Simulation summary

crystal	system	theory	shortest Au–Br bond length (central atom to ligand) [angstrom]	max. central atom-ligand distance d(Au-Br) [angstrom]	minimum bond angle θ(Br–Au–Br) [degrees]	maximum Br–Au–Br valence angle [degrees]
gaseous AuBr3⁻	doublet, anion of: gold tribromide	ωB97X-D3(BJ)	2.429	2.525	99	161